First-principles data

Formula; Symmetry; Case; Functional; Remark; Result
silicon carbide (SiC); P63mc; C knock-on, single 67.5 eV recoil event, 4H structure, one of the nonequivalent lattice sites, 4-fold coordinated by Si, 192-atom simulation cell, T = 0 K, initial velocity along [0.01 0.04 -0.05 1] at 69° to a nearest-neighbor direction, aimed 0.1 Å wide of the Si atom 3.1 Å ahead; r2SCAN molecular dynamics; -; "E_kin of the PKA at 269.81 fs 0.93 eV; E_kin of the PKA at 405.25 fs 1.61 eV; E_kin of the PKA at 609.22 fs 0.18 eV"
hydroxylated hexagonal La2O3(0001), with 10.0 OH per nm²; -; "C atom (in C4H10Al; bonded to 2 H, C and Al; one of 2 alike) of the adsorbed product of the step O-H* + AlEt3 → O-AlEt2* + C2H6, coverage 0.83 per nm²"; HSE06 ΔSCF on r2SCAN+rVV10 geometries; "not checked against measurements; one of several forms of this termination; the surface is metastable, as it has a lower form; the product may have lower forms; a little less sure, as it converged slowly"; C 1s BE shift from C bound to 2 H, C and Al in gas-phase TEAl -1.94 eV
Mg in place of one Al atom 2.9 Å below the Al-terminated NiAl(100) surface; -; -; r2SCAN+rVV10 on rescaled rev-vdW-DF2 geometries; "the same calculation in rev-vdW-DF2 missed its lab check on pure metals; the clean slab may be magnetic"; Mg_Al defect formation energy with chemical potentials from solid Mg and solid Al 0.86 eV
wurtzite gallium(III) nitride; P63mc; Li_Ga–Ge_Ga complex, charge +1, spin 1, about C1 symmetry, nucleus: N with 3 Ga at 1.94 to 1.95 Å and 1 Li at 2.33 Å, with the most spin; HSE06; -; p-orbital spin population in the atom's PAW sphere 0.508 electrons
RhCl3 on CH3-precovered Rh(111) (7.0 CH3/nm²); -; in-plane cell area 1.01 nm²; r2SCAN+rVV10//rev-vdW-DF2; "the same calculation in rev-vdW-DF2 missed its lab check on clean surfaces; an adsorbed state may be short-lived; it may split as it lands; the slab's lower magnetic state isn't used"; ΔE_ads relative to the clean surface (positive = weaker adsorption) 1.46 eV
silanol-bearing α-cristobalite SiO2(101) (4.9 single SiOH/nm²); -; one impact of a neutral 25 eV Ar atom, normal-incidence trajectory, lateral offset 0.60 Å from H (0.1 Å above top) and 1.31 Å from O (0.3 Å below top), T = 0 K; r²SCAN; "not checked against measurements; one trajectory, not a mean"; energy of the relaxed slab containing the Ar, plus the ejecta at rest, minus that of the untouched slab and the free projectile 2.17 eV
HZO (HfZrO4); Pc; F_O–Al_Hf complex, polar orthorhombic phase, Hf and Zr in alternate (001) planes, charge +1, spin 1/2, on the O site with 2 Hf and 1 Zr at a mean 2.11 Å, about C1 symmetry, nucleus: Hf with 7 O at 2.01 to 2.46 Å, 2.46 Å from the atom with the most spin; DD-PBE0 on HSE06 geometries; "a lower, rearranged state exists; the isotropic part lacks core polarization"; "Hf-177 isotropic HFCC -8.45 MHz; dipolar ¹⁷⁷Hf hyperfine coupling constant T (A∥ = a_iso + 2T) -0.60 MHz"
pristine W(110); -; C atom (bonded to 2 H, C and Ru, and to W of the surface) of intact adsorbed RuCpEt(CO)2, adsorbed at a surface density of 0.88 × 10¹⁴ per cm²; RPBE ΔSCF on r2SCAN+rVV10 geometries; its lab check passed, but had no case like this; C 1s binding energy (referenced to the Fermi level, calibrated to one measured line) 284.08 eV
baddeleyite-type hafnia; -; V_O–Al_Hf complex, O site, CN = 3 (Hf), d_avg = 2.08 Å, M = 1 μB (q = 0), 0 μB (q = -1), metastable at q = -1; DD-r2SCAN; such barriers missed their lab check, and real ones can be far lower; "classical thermal barrier for electron capture from the 1D configuration-coordinate model, starting charge state 0 0.02 eV; ΔEb for e⁻ capture (Marcus), initial charge state 0 0.01 eV"
Al2O3 on Al0.25Ga0.75N(0001); -; "interstitial H (charge +1; 0.7 Å into the amorphous Al2O3 from the interface at the Ga face (0001) of Al0.25Ga0.75N; nearest its centre are H at 0.0 Å, H at 0.8 Å and O at 2.2 Å) in a stack"; PBEsol on HSE06 geometries; "atoms' shifts narrowly missed their lab check; one small model of the interface; the glass has partly ordered; a bond of the stack has broken"; "defect-induced N 1s BE shift in the initial-state approximation (one atom, 3.0 Å from the defect center) 0.73 eV; defect-induced O 1s BE shift in the initial-state approximation (one atom, 3.0 Å from the defect center) 0.22 eV; defect-induced Ga 2p BE shift in the initial-state approximation (one atom, 3.1 Å from the defect center) 0.38 eV; defect-induced Al 2p BE shift in the initial-state approximation (one atom, 3.2 Å from the defect center) 0.34 eV; defect-induced Al 2p BE shift in the initial-state approximation (one atom, 3.3 Å from the defect center) 0.28 eV; defect-induced O 1s BE shift in the initial-state approximation (one atom, 3.3 Å from the defect center) 0.25 eV"
substrate-free 1L 2H-MoTe2 with one B adatom; -; -; dielectric-dependent range-separated hybrid r2SCAN; -; "largest stable q (signed) 1 e; q_min (stable charge states) -1 e"
bimolecular gas-phase exchange RhCl3 + Si2H6 → RhHCl2 + SiH3SiH2Cl; -; -; ωB97M-V//ωB97X-D3(BJ); -; "κ_Eck (highest-energy TS, triplet channel, 100 °C) 1; κ_Eck (highest-energy TS, triplet channel, 200 °C) 1; κ_Eck (highest-energy TS, triplet channel, 300 °C) 1; κ_Eck (highest-energy TS, triplet channel, 400 °C) 1"
CNH2(ads) → CNH(ads) + H(ads) on RuAl(110) with mixed Al/Ru termination; -; -; harmonic transition-state theory on r2SCAN+rVV10//rev-vdW-DF2; "the same calculation in rev-vdW-DF2 missed its lab check on barriers; the slab's lower magnetic state isn't used"; "log10 of the forward rate coefficient in s⁻¹ at 200 °C 0.7; log10 of the forward rate coefficient in s⁻¹ at 300 °C 2.8; log10 of the forward rate coefficient in s⁻¹ at 400 °C 4.4; lg(k_rev/s⁻¹) at 300 °C, site-normalised, unit coverages 0.9"
free-standing (111) slab of polar orthorhombic (Pca21) Hf0.5Zr0.5O2 with 6 cation layers; -; polar axis c, Hf and Zr in alternate planes, with 1 × (OH⁻ added on the positive face and H⁺ added on the negative face), doped with 2 Y for Hf and 1 O vacancy per 45 Å² cell, dopants in the middle layers; PBEsol on r2SCAN+rVV10 geometries; "not checked against measurements; the doped film is only metastable; sensitive to the arrangement of H; its sign can depend on which middle layer the dopants took"; ΔE_vac(doped) − ΔE_vac(undoped) with ΔE_vac taken as positive minus negative polar face 0.08 eV
interstitial H near the Al2O3/As-terminated GaAs(001) interface; -; 4.4 Å into the amorphous Al2O3 from interface 1, the upper As-terminated (001) face of GaAs against Al2O3, bonded to 1 O at charge +1, bonded to 1 Al at charge -1; TASK; "one site in one model; shallow levels aren't counted; its depth differs with its charge"; lowest-energy charge state over the entire GaAs bandgap -1 e
bare θ-TaN(0001), ending in Ta; -; "surface Ta atom (bonded to H and 3 N, and to O of the adsorbate; level with the adsorbate-free surface's top heavy atom) beside reacted hexafluoroacetylacetone (enol) (split into C5HF6O2 (on Ta) and H (on Ta)), adsorbed at a surface density of 1.12 × 10¹⁴ per cm²"; PBEsol ΔSCF on r2SCAN+rVV10 geometries; "its lab check passed, but had no case like this; the surface is metastable, as it has a lower form; its calibration, in a metal, may not carry over; other products may be lower"; Ta 4f7/2 binding energy (referenced to the Fermi level, calibrated to one measured line) 23.03 eV
diffusion of the pair of substitutional Cl and a vacancy on Si sites along the Σ5 (310)[001] symmetric tilt grain boundary in fluorite NiSi2; -; -; r²SCAN; not checked against measurements; defect formation energy at the boundary minus that of the same defect in bulk NiSi2 -0.77 eV
amorphous phase of In-Ga-Zn-O with 3:1:1 cation stoichiometry; -; "O atom (bonded to 3 In and 1 Zn; 3.08 Å from the defect) at an O vacancy with one H 2.1 Å away (charge -1; as H on metal; the missing O was bonded to 1 In and 3 Zn; the metals nearest to the vacant site are Zn at 1.6 Å, Zn at 1.9 Å, In at 2.0 Å, Zn at 2.7 Å and Zn at 3.3 Å)"; HSE06 on r2SCAN geometries; "such values missed their lab check; a learned potential made the glass; it may ionize in a larger cell; metals trap two of the electrons, and in HSE06 such forms are almost never as stable as charge +1"; ¹⁷O quadrupolar coupling constant C_Q -2.32 MHz
non-polar orthorhombic (Pbcn) Hf0.5Zr0.5O2 with Ba on 3.12% of the cation sites and W on 3.12% of the cation sites; -; stress-free, one quasi-random Hf15Zr15BaWO64 cell; r²SCAN; not checked against measurements; "pseudocubic short-axis length 4.968 angstrom; intermediate axis length of the pseudocubic unit cell 5.234 angstrom; longest pseudocubic lattice parameter 5.730 angstrom"
the aqueous cleavage of the In-N bond of InF2(H2O)-NHIn(OH)2(H2O) (a cluster model of InN) by HF with H3O⁺; -; 3 further explicit waters, etchant at 1 mol/L, its parts already together, a path on which the metal first binds the new group; ωB97M-V/C-PCM//B3LYP-D4; "this method missed its lab check; the change with temperature is unreliable; the metal has fewer neighbors than in many solids, so may react far more easily than its film; the metal may hold too few waters; ωB97M-V's barriers on metals are below measured ones; forms with a further bridge, which can be much lower, were left out"; lg(k/s⁻¹) per bond from Eyring theory at 80 °C and c(preassociated etchant) = 1 mol/L -0.4
rocksalt magnesia; -; V_Mg–F_O complex, charge +1, spin 1, about Cs symmetry, nucleus: O with 6 Mg at 2.05 to 2.14 Å, 5.91 Å from the atom with the most spin; HSE06; HSE06, which gave the structure, may spread the hole too far; "principal component of A(¹⁷O) with the smallest absolute value 1.70 MHz; principal component of A(¹⁷O) with the second-largest magnitude 1.74 MHz; ¹⁷O principal hyperfine coupling constant (largest in magnitude) -6.01 MHz; core spin-polarisation contribution to A_iso(¹⁷O) 2.06 MHz"
GaS monolayer on a polar α-In2Se3 monolayer; -; GaS (2×2) rotated 30° on the six-coordinate face of the polar monolayer (√3×√3), the latter strained to match and polarized away from the interface; optB86b-vdW; "not checked against measurements; sensitive to the choice of valence shells"; "Eb 15.81 meV/Å²; van der Waals gap (distance between facing atomic planes) 3.340 angstrom"
rutile stannic oxide; -; N_O–In_Sn complex, most favourable atomic arrangement for each defect charge; HSE06; "the supercell may bias an open shell's anisotropy; not checked against measurements"; "lowest principal value of the elastic dipole tensor for q = +3, EF = E_VBM (positive = expansive) 4.6 eV; intermediate principal double-force moment of the defect (elastic dipole, positive = expansive), charge +3, Fermi level at the top of the valence band 18.6 eV; largest principal value of the elastic dipole tensor in charge state +3 with the Fermi level at the VBM (positive for lattice expansion) 22.6 eV"
amorphous ternary oxide containing indium and gallium in a mole ratio of 2 to 1; -; "O atom (bonded to 2 In and 1 Ga; 3.42 Å from the defect) at interstitial H (charge -1; as a hydroxyl; nearest metals In at 2.6 Å, In at 2.6 Å, In at 2.8 Å, In at 2.9 Å and In at 3.3 Å)"; r²SCAN; "not checked against measurements; a learned potential made the glass; metals trap two of the electrons, and in HSE06 such forms are almost never as stable as charge +1; without the cell's charged background, about 0.2 eV higher per unit of positive charge; with the core hole its sign may differ"; "O 1s binding energy shift without final-state effects, relative to the O average in the defect-free film -0.74 eV; defect-induced initial-state shift in the O 1s binding energy of the same atom 0.12 eV"